DFT results

- an extra Pt atom in organosilicate glass (SiCOH) with CH2 as a quarter of its bridges, charge +2, mean over cells' lowest sites: r²SCAN (remark: this method missed its lab check; the glass is a bond-switching model) nearest-neighbor distance of Pt 1.96 Å
- H_i near the interface between amorphous Al2O3 and β-Ga2O3(-201), 0.2 Å into the β-Ga2O3 from interface 1, bonded to 1 O at charge +1, bonded to 3 Al at charge -1, Fermi level at the VBM of β-Ga2O3, against H2 molecules: HISS (remark: one site in one model; includes a wider rearrangement of the stack; not converged with the cell's size; not checked against measurements) formation energy for a defect charge of +1 -3.78 eV
- wurtzite gallium nitride in P63mc, Pt(Ga) defect, charge -1, spin 1, about C3v symmetry, nucleus: N with 3 Ga at 1.90 Å and 1 Pt at 2.09 Å, 2.09 Å from the atom with the most spin: DD-PBE0 on HSE06 geometries isotropic ¹⁴N hfcc -0.18 MHz, ¹⁴N anisotropic hyperfine constant b (A∥ = a + 2b) -1.61 MHz, quadrupolar coupling constant CQ for nitrogen-14 -0.49 MHz, local spin population from Voronoi analysis 0.076 electrons
- homogeneous gas reaction in which Al(CH3)2Cl and TiCl4 swap ligands to yield Al(CH3)Cl2 and Ti(CH3)Cl3: transition-state theory with Eckart tunneling on r²SCAN-D4//ωB97X-D3(BJ) (remark: not checked against measurements; part of the path wasn't followed, so the barrier may be higher; overstated, as the saddle lies below the reactants) log10 rate constant (cm3 molecule-1 s-1, 100 °C, high-P limit) -16.1, log10 rate constant (cm3 molecule-1 s-1, 200 °C, high-P limit) -15.8, log10 rate constant (cm3 molecule-1 s-1, 300 °C, high-P limit) -15.6, log10 rate constant (cm3 molecule-1 s-1, 400 °C, high-P limit) -15.4
- InSb (F-43m) at a substitutional Te doping level of 2.3×10²⁰ cm⁻³ (Sb-site dopant fraction x = 1.56%), ordered neutral dopants, r2SCAN+rVV10 lattice parameters of the pristine host, spin-orbit coupling neglected: LAK on r²SCAN geometries (remark: not checked against measurements) height of the Fermi level above the conduction band bottom for rigid-band doping of the pure crystal to the same free-electron density 0.763 eV, rigid-band density of states at the Fermi level of the undoped host at the same electron concentration 1.9e+21 per eV per cm³
- baddeleyite-type hafnium oxide, Si(Hf)–H(i) pair, spin-polarized, total moment 1 μB at charge state 0 and 0 μB at charge state -1: HISS + one-dimensional multiphonon theory with HSE06 coupling (remark: one charge is never the lowest (negative U); one vibration describes it poorly; such values missed their lab check badly, and real capture can be far faster) direct nonradiative multiphonon electron capture cross section at room temperature, initial charge state 0 3.3e-16 cm²
- ordered Hf0.5Zr0.5O2 in Pc, Sc(Hf)–H(i) pair, spin-polarized, total moment 1 μB at charge state -1 and 0 μB at charge state -2: r²SCAN (remark: one charge is never the lowest (negative U)) offset ΔQ of the potential energy curve minima for charge states -1 and -2 5.56 amu^½ Å, largest atomic displacement between the -1 and -2 charge states 0.68 Å
- near-interface P vacancy, HfO2 on In-terminated (001) InP, IF 1, upper cation-terminated (001) InP face against HfO2, depth 8.0 Å in InP, NN: 4 In: TASK (remark: one site in one model; a metastable level in HSE06; the same calculation in HSE06 missed its lab check) thermodynamic charge transition level ε(0/-1) referenced to the InP valence band maximum 0.69 eV
- Mo in Im-3m, ordered alloy with As on 1 of 16 Mo sites, neutral Mo15As cell of symmetry Pm-3m: GGA-PBEsol average lattice parameter a referred to the host unit cell 3.125 Å
- amorphous In-Ga-Zn oxide (In:Ga:Zn = 2:3:1), In atom (bonded to 5 O at 2.07 to 2.33 Å), defect-free, quenched sample 7: r²SCAN with semicore states (remark: such values missed their lab check, which had only other elements; a learned potential made the glass; the sign means little, as η is near 1) ¹¹⁵In quadrupolar coupling constant C_Q 233 MHz
- magnesium oxide in Fm-3m, Zn(Mg) defect, charge +1, spin 1/2, about D2h symmetry, nucleus: O with 5 Mg at 2.09 to 2.11 Å and 1 Zn at 2.13 Å, 2.94 Å from the atom with the most spin, mean of 2 alike: HSE isotropic ¹⁷O HFCC 3.92 MHz, anisotropic part b of the ¹⁷O hyperfine interaction (A∥ = a_iso + 2b) -2.74 MHz, nuclear quadrupole coupling constant of ¹⁷O -1.53 MHz, EFG asymmetry (Vxx − Vyy)/Vzz 0.03, local spin population from Voronoi analysis 0.012 electrons, p-orbital spin population in the atom's PAW sphere 0.012 electrons
- molybdenum mononitride in Pnma, Bi(Mo) defect: r²SCAN Bader charge on Bi 1.34 e, Bi magnetic moment 0 μ_B, trace of the relaxation volume tensor 11.7 Å^3, shortest bismuth-nitrogen distance 2.35 Å, shortest bismuth-molybdenum distance 2.83 Å